Task: estimate the DFT (r2SCAN) result for Y3Tl5 (Cmcm).
Answer: interband contribution to ε2 at 0.5 eV 78, interband contribution to ε2 at 0.75 eV 51, interband contribution to ε2 at 1 eV 46, interband contribution to ε2 at 1.25 eV 34, interband contribution to ε2 at 1.5 eV 30 and interband contribution to ε2 at 2 eV 21

Q: What does DFT (r2SCAN) give for NbPd2Cu (I4/mmm)?
A: The zz component of the Nb electric-field-gradient tensor in its principal axis system is 2.81 ×10²¹ V/m², the EFG asymmetry parameter η at the Nb site is 0.00, the modulus of the niobium nuclear quadrupole coupling e²Qq/h is 21.7 MHz, the highest nuclear quadrupole resonance frequency of niobium is 3.62 MHz, the zz component of the Pd electric-field-gradient tensor in its principal axis system is -1.16 ×10²¹ V/m² and the EFG asymmetry parameter η at the Pd site is 0.00.

Task: estimate the r2SCAN+rVV10 result for C22H18N4O6 (P-1).
Answer: average atomic basin volume of carbon from Bader analysis 9.5 Å3, average atomic basin volume of hydrogen from Bader analysis 5.0 Å3, average atomic basin volume of oxygen from Bader analysis 16.6 Å3 and average atomic basin volume of nitrogen from Bader analysis 14.2 Å3

Task: estimate the DFT (r2SCAN) result for BaCu3P3 (Pm-3n).
Answer: interband contribution to ε2 at 3 eV 3.4 and interband contribution to ε2 at 5 eV 7.9

Q: What does r2SCAN+rVV10 shifted to the HSE06 gap give for Tl3Pr2TmTe6 (C2/m) (remark: 4f levels left out)?
A: The computed energy difference ΔE (absorption onset minus band gap) is 1.22 eV, the energy at which direct absorption first reaches 10 per micrometre is 2.66 eV, the absorption coefficient at 589 nm from direct transitions is 0.30 per μm and the ideal solar conversion efficiency of a 0.5 micron thick PV cell without phonon-assisted absorption is 6.8 %.

Q: What does hybrid DFT (HSE06) give for SrRh2(SeO3)4 (P2/m)?
A: The computed lowest direct bandgap is 3.32 eV and the computed band gap including spin-orbit coupling is 3.25 eV.

Q: What does DFT (r2SCAN) give for ordered Hf0.5Ti0.5Rh3 (P4/mmm)?
A: The compression modulus is 246 GPa.

Task: estimate the r2SCAN+rVV10 result for Y8Sn3Te4Se (R-3m).
Answer: number of electrons in occupied 5s states per Te atom 1.6, Te 5s-band center vs. EF (occupied states) -12.52 eV, number of electrons in occupied 5p states per Te atom 4.6, Te 5p-band center vs. EF (occupied states) -4.18 eV, number of electrons in occupied 4p states per Se atom 4.7 and Se 4p-band center vs. EF (occupied states) -4.77 eV